Calculated properties

Within PBEsol, Li2HPS4 (P1) (under uniaxial strain of -3% in the [100] direction, other dimensions fixed) is found to have a computed smallest direct gap of 2.705 eV.
Sr2Zr3O8 (C2/m) was studied in r²SCAN+D3(BJ)-ATM, where its computed smallest direct gap equals 4.638 eV.
Within r²SCANh, BaNa2GeSSe3 (P1) is found to have a computed smallest direct gap of 2.824 eV.
Within r²SCANh, TlIF6 (R-3m) is found to have a computed smallest direct gap of 4.695 eV.
Within LDA, Cd3Zn5S4Se4 (P3m1) (at a pressure of 6 GPa) is found to have a computed smallest direct gap of 0.870 eV.
Within r2SCAN, AlHf2NbO8 (I-4m2) is found to have a computed smallest direct gap of 2.919 eV.
Within HSE06, SiS2 (I-42d) (at a pressure of 6 GPa) is found to have a computed smallest direct gap of 3.423 eV and a hole mass (harmonic mean over directions) of 0.948 m_e.
NaInCr2O8 (C2/m) was studied in HSE06, where its computed smallest direct gap equals 3.970 eV.